Computed values

r2SCAN + a Boltzmann-Landauer line model predicts that a polycrystalline face-centred cubic Rh wire with a 1-nm nonconductive liner (trench twice as deep as wide, 295 K, diffuse walls, no grain boundaries) (remark: not checked against measurements; some of the line model's inputs missed their lab checks; the functionals differ widely on the bulk resistivity) has a line resistance (12 nm trench width) of 290 Ω/μm. PBEsol + a Boltzmann-Landauer line model predicts that a polycrystalline fluorite NiSi2 interconnect line with no liner (trench twice as deep as wide, 295 K, diffuse walls, grains as long as the conductor is wide) (remark: not checked against measurements; some of the line model's inputs missed their lab checks; the grain boundaries' resistance may not be converged) has a line resistance (8 nm trench width) of 4980 Ω/μm, a line resistance (10 nm trench width) of 2650 Ω/μm, a line resistance (15 nm trench width) of 865 Ω/μm, a line resistance (20 nm trench width) of 398 Ω/μm and a line resistance (50 nm trench width) of 38.3 Ω/μm.